## Co4Ge4Ti3Zr (space group Pm)
PET-OMat-S (machine-learned potential) results
volume: 14.3 Å³/atom

## Se4SnW (space group P2/m)
r2SCAN+rVV10 results
volume: 24.1 Å³/atom